First-principles data

Crystal, Space group, System, Theory, Remark, Result
triclinic Mn₂Ni₃Mg₈O₁₃, P1, temperature: 300, Boltzmann equation in the hybrid HSE06, without scattering by spins, "HSE06 lattice thermal conductivity κ_lat at 300 K, averaged over x, y and z 11.7 W/(m K); min. principal κ_L (300 K, BTE, HSE06) 11.01 W/(m K); ratio of maximum to minimum directional lattice thermal conductivity at 300 K from the Boltzmann transport equation with HSE06 1.10"
triclinic NiTlCs₂O₃, P1̄, -, r²SCAN+U, -, heat of formation -1.2 eV/atom
Mg3ZnSe4, P-43m, temperature: 300, "Boltzmann equation in PET-MAD, on a structure that the potential relaxed and DFT didn't", -, "orientationally averaged κ_ph at T = 300 K from the BTE with MLIP force constants 16.72 W/(m K); lattice contribution to the thermal conductivity at 300 K, maximum over all directions (Boltzmann transport, machine-learnt potential) 16.72 W/(m K); Boltzmann-transport lattice thermal conductivity κ_l along the poorest-conducting direction at 300 K from a machine-learned force field 16.72 W/(m K); MLIP-based Boltzmann-transport lattice thermal conductivity anisotropy (highest/lowest direction) at 300 K 1.00; directionally averaged lattice thermal conductivity κ_L of the isotopically pure crystal at 300 K from the phonon BTE with an ML potential 18.00 W/(m K); phonon ⟨Γ/ω⟩ at 300 K (MLIP, BTE) 0.70 %"
YSc6Se8, P63mc, -, "r²SCAN, for the best-conducting or the mean polarisation", above a zero of ε1 at 1.93 eV that is too damped to count, lowest plasmon energy (best-conducting or mean polarization) 18.04 eV